Simulation summary

Calculations on MoSeTe [Pm, monoclinic] with PBE+D3(BJ) yield a density of states within about 0.4 eV of the Fermi level of 0.366 states/eV per atom.
Calculations on Cu₂Zr₃Hf [P2/m, monoclinic] (shear strain of +4.5% between the [001] and [010] directions) with DFT-PBE yield a density of states within about 0.4 eV of the Fermi level of 0.695 states/eV per atom, an energy relative to the unstrained cell of 7.468 meV/atom and a shear stress of 2.768 GPa.
With DFT-PBE, we obtain for Ta2TiCo9 [P-3m1] a density of states within about 0.4 eV of the Fermi level of 1.198 states/eV per atom.
Calculations on WNb₆C₂N₅ [P3m1, trigonal] ((0001) in-plane biaxial strain of +1.5%) with DFT-PBEsol yield a density of states within about 0.4 eV of the Fermi level of 0.306 states/eV per atom, an energy relative to the unstrained cell of 10.48 meV/atom and a mean in-plane stress, positive in tension of 10.43 GPa.
Calculations on W2Nb2GeSi7 [Pm] with DFT-r2SCAN yield a density of states within about 0.4 eV of the Fermi level of 0.248 states/eV per atom.
Calculations on ZrTi₅N₆ [P3̄m1, trigonal] with LAK yield a density of states within about 0.4 eV of the Fermi level of 0.408 states/eV per atom.
Calculations on NiPt₂Co [Cmmm, orthorhombic] with DFT-r2SCAN (remark: not the ground state) yield a density of states within about 0.4 eV of the Fermi level of 0.923 states/eV per atom and a largest spin moment on one atom of 2.145 μB.
With DFT-r2SCAN, we obtain for NbWHf2O8 [Cm] (remark: doubtful) a density of states within about 0.4 eV of the Fermi level of 0.193 states/eV per atom.